DFT results

## baddeleyite (zirconia), (001) surface, 10.6 Å film
DFT (PBE) results
mean nearest-neighbour distance: 2.012 angstrom
slab thickness d between the centres of the outermost atoms: 10.05 angstrom
minimum distance between any two atoms: 1.975 angstrom

## tetragonal La2Rh2Cd intermetallic (P4/mbm, #127), (100) surface, 7.6 Å film
r2SCAN meta-GGA results
vacuum work function: 2.4 eV

## KRb3H4 (Pm-3m)
DFT (PBE) results
hole conductivity effective mass (directional harmonic mean): 0.890 m₀
G_VRH: 9.58 GPa
Young's modulus (Voigt–Reuss–Hill average): 23.08 GPa
maximum phonon frequency at Γ (simulation cell): 587.3 cm⁻¹
alloy formation enthalpy from the Fm-3m parent compounds RbH and KH: 6.198 meV/atom
VRH Poisson's ratio: 0.205

## theta-alumina (100) surface, 22.9 Å film
DFT (PBEsol) results
electron affinity: 2.5 eV
measured: Al2O3 (phase not stated): electron affinity 1 eV

## trigonal Si3GeSn2 (P3m1, #156)
PET-OMAD-S (machine-learned potential) results
lowest zone-center optical phonon frequency (negative if imaginary): 39.89 cm⁻¹

## trigonal tantalum niobium tungsten phosphide (TaNbWP3) (P3m1, #156), neutral antisite niobium on the tantalum sublattice, 24-atom cell, from the pure elements
DFT (PBE) results
E_f: -0.2 eV

## rhombohedral ordered Sn0.5Ge0.25Si0.25 (11-20) surface (R3m, #160), 8.6 Å film, hydrogen-capped
HSE06 hybrid DFT results
IP: 4.9 eV

## rhombohedral InGaNAs (11-20) surface (R3m, #160), 7.6 Å film
WC results
electron affinity: 4.5 eV